Computed values

At the DFT-r2SCAN level, a (11-20)-oriented surface of intermetallic Ni2In3 [P-3m1] shows a non-dissociative H2O adsorption energy with the r2SCAN functional of -0.30 eV.
According to DFT-r2SCAN, the (0001) surface of Bi26ThSe19S3 [R3] has a non-dissociative H2O adsorption energy with the r2SCAN functional of -0.66 eV.
At the DFT-r2SCAN level, a (0001)-oriented surface of titanium mercury carbide (Ti2HgC) [P-3m1] shows a non-dissociative H2O adsorption energy with the r2SCAN functional of -0.25 eV.
According to DFT-r2SCAN, a (0001)-oriented surface of Ta2Nb2C3As2 [P-3m1] has a non-dissociative H2O adsorption energy with the r2SCAN functional of -0.19 eV.
At the DFT-r2SCAN level, the (110) surface of Co2FeSi [Fm-3m] shows a non-dissociative H2O adsorption energy with the r2SCAN functional of -0.52 eV.
According to DFT-r2SCAN, the (12-1) surface of ScNiPd4Pt8 [P-1] has a non-dissociative H2O adsorption energy with the r2SCAN functional of -1.05 eV.
According to DFT-r2SCAN, a (001)-oriented surface of intermetallic Mn8Ir9Au5Al4 [Amm2] has a non-dissociative H2O adsorption energy with the r2SCAN functional of -0.24 eV.
According to DFT-r2SCAN, a (0001)-oriented surface of TaNb2AuC2S [R3m] has a non-dissociative H2O adsorption energy with the r2SCAN functional of -0.28 eV.
According to DFT-r2SCAN, a (001)-oriented surface of intermetallic Ta2RhAu [P4/nmm] has a non-dissociative H2O adsorption energy with the r2SCAN functional of -0.26 eV.
According to DFT-r2SCAN, a (113)-oriented surface of intermetallic IrPt8Zn2Al [P4/mmm] has a non-dissociative H2O adsorption energy with the r2SCAN functional of -0.56 eV.
At the DFT-r2SCAN level, a (001)-oriented surface of intermetallic RuRhIr2Pt2 [P2/m] shows a non-dissociative H2O adsorption energy with the r2SCAN functional of -0.27 eV.
At the DFT-r2SCAN level, the (100) surface of Sr4Cu3Sb4S12 [P1] shows a non-dissociative H2O adsorption energy with the r2SCAN functional of -0.79 eV.